Computed values

With HSE03, we obtain for Cu3AgCl4 in P-43m (remark: doubtful: it includes the strain energy of another functional's geometry) a formation energy referenced to the F4̄3m phases of CuCl and AgCl of 9.071 meV atom⁻¹.

Calculations on CuAgCl₂ in P4̄m2 with LDA (remark: doubtful: it includes the strain energy of another functional's geometry) yield a formation energy referenced to the F4̄3m phases of CuCl and AgCl of 2.764 meV atom⁻¹.

Calculations on CuAg3Cl4 in P-43m with HSE03 (remark: doubtful: it includes the strain energy of another functional's geometry) yield a formation energy referenced to the F4̄3m phases of CuCl and AgCl of 4.323 meV atom⁻¹.